compound	space group	theory	result
orthorhombic TlPu$_2$S$_6$	No. 71	r2SCAN	shortest S–S distance 2.07 Å; Pu–S nearest-neighbor distance 2.77 Å; Tl–S nearest-neighbor distance 3.35 Å
V2FeNi	P4/mmm	r2SCAN	V–Fe nearest-neighbor distance 2.53 Å; V–Ni nearest-neighbor distance 2.53 Å
orthorhombic Ba$_3$P	No. 63	r²SCAN+rVV10	Ba–P nearest-neighbor distance 3.29 Å
Ag2Se	Cmcm	r2SCAN	Ag–Se nearest-neighbor distance 2.80 Å; shortest Ag–Ag distance 2.92 Å